DFT-HSE06 gives amorphous Al-Sn-Zn oxide (Al:Sn:Zn = 1:2:4) (remark: a learned potential made the glass; not checked against measurements; this method's gaps are too narrow, to judge by measurements on In-Ga-Zn oxides; larger cells give narrower gaps) a calculated E$_g$ including tail states of 2.68 eV. r²SCAN ΔSCF gives Se$_\text{Si}$–S$_\text{Si}$ in diamond cubic Si (Fd$\bar{3}$m) (charge 0, atom: S with 3 Si at 2.30 Å, part of the defect) (remark: such values missed their lab check, which had only other elements; one k-point can split like atoms by about 0.3 eV; less sure, as charge may have moved towards the hole) a S 2p XPS chemical shift vs. S on the Si site (q = 0) of -0.54 eV and a core-hole screening contribution to the S 2p binding-energy shift with respect to substitutional S_Si with charge 0 of 0.20 eV.